Simulation summary

tetragonal TaN [I41md], at 600 K by DFT-r2SCAN → lattice heat conductivity 180 W/(m·K), phonon thermal conductivity of the isotopically pure crystal 180 W/(m·K), lattice thermal conductivity at a grain size of 100 nm 57 W/(m·K), lattice thermal diffusivity 52 mm²/s, C_V/V 3.54 MJ/(m³ K), heat-capacity-weighted anharmonic linewidth-to-frequency ratio in percent 0.17
orthorhombic Sr2NbWN5 [Cmc21], at 600 K by DFT-r2SCAN → lattice heat conductivity 2.3 W/(m·K), phonon thermal conductivity of the isotopically pure crystal 2.3 W/(m·K), lattice thermal conductivity at a grain size of 100 nm 2.0 W/(m·K), lattice thermal diffusivity 0.92 mm²/s, C_V/V 2.53 MJ/(m³ K), heat-capacity-weighted anharmonic linewidth-to-frequency ratio in percent 4.5
orthorhombic CaMg14NiO16 [Pmmm], at 600 K by r2SCAN+U → phononic part of the thermal conductivity for heat flow along the crystallographic a axis 11 W/(m·K), lattice thermal conductivity along the b axis 11 W/(m·K), LTC along the c-axis 11 W/(m·K)
Er2O2(CN2) [P-3m1], at 300 K by DFT-r2SCAN → phononic part of the thermal conductivity for heat flow along the crystallographic a axis 10 W/(m·K), lattice thermal conductivity along the b axis 10 W/(m·K), LTC along the c-axis 5.3 W/(m·K)